1. AlGaB4 [Immm]: PBEsol enthalpy of formation 0.14 eV per atom
2. ScAuAl [P-62m]: optPBE-vdW enthalpy of formation -0.78 eV per atom
3. RuPt2PdSi4 [Pm]: SevenNet-l3i5 (machine-learned potential) enthalpy of formation -0.64 eV per atom
4. WMoSe6 [P3m1]: LDA (remark: doubtful: it includes the strain energy of another functional's geometry) enthalpy of formation 0.23 eV per atom